Task: estimate the DFT (r2SCAN) result for Co9La2Zr [R-3m, no. 166].
Answer: plasma frequency 2.80 eV, rms Fermi velocity 2.15 ×10⁵ m/s, resistivity times mean free path 17.4 ×10⁻¹⁶ Ω m², lowest plasma frequency 2.69 eV, highest plasma frequency 3.00 eV and resistivity times mean free path along best axis 17.2 ×10⁻¹⁶ Ω m²

Q: What does r2SCAN+rVV10 give for Cs3Eu4Cl12 [Im-3]?
A: The plasma frequency is 0.24 eV, the rms Fermi velocity is 0.24 ×10⁵ m/s, the resistivity times mean free path is 217 ×10⁻¹⁶ Ω m² and the spin polarisation of current is 100 %.